Pt (space group Fm-3m), Ir substituting for Pt at the unstable stacking fault for 1/6[11-2] slip on (111) by r2SCAN -> Bader charge of Ir (on the site nearest the fault plane) 0.17 e, distance from Ir to its nearest atom (on the site nearest the fault plane) 2.76 Å, Bader charge of Ir (far from the fault) 0.19 e, distance from Ir to its nearest atom (far from the fault) 2.762 Å, relaxation volume (far from the fault) -1.1 Å³
CuAl2 (space group I4/mcm), Ir migration by the vacancy mechanism, starting from Ir on Al's site and a vacancy of Al, whose lowest pair has Ir moved to Cu's site by r2SCAN -> Bader charge of Ir (in the lowest state) -3.57 e, magnetic moment of Ir (in the lowest state) 0 μB, relaxation volume (in the lowest state) -3.4 Å³, shortest Ir-Cu distance (in the lowest state) 2.46 Å, shortest Ir-Al distance (in the lowest state) 2.49 Å